At the r2SCAN level, Sr6YRh(BO3)6 (R-3, No. 148) shows a vibrational Helmholtz energy A_vib at 50 K of 88 meV/atom, a vibrational Helmholtz energy A_vib at 100 K of 87 meV/atom, a vibrational Helmholtz energy A_vib at 200 K of 78 meV/atom, a vibrational Helmholtz energy A_vib at 298 K of 62 meV/atom, a vibrational Helmholtz energy A_vib at 600 K of -19 meV/atom and a vibrational Helmholtz energy A_vib at 1000 K of -177 meV/atom.